formula; symmetry; functional; result
Mn-Co-Al compound MnCoAl5; P4/mmm; r2SCAN; ΔHf -0.3 eV per atom
cesium thorium selenide Cs2Th2Se5; Cmce; r²SCAN+rVV10; "elastic shear modulus 18 GPa; Young's modulus 47 GPa"
lead niobium fluoride PbNbF6; C2/m; r2SCAN; "volumetric mass density 4.34 g/cm3; signed distance to the hull of all other phases (positive above) 76 meV/atom; cohesive energy per atom 4.79 eV per atom"
indium bismuth arsenide In2BiAs; I-42d; r2SCAN; average volume per atom 33 A^3/atom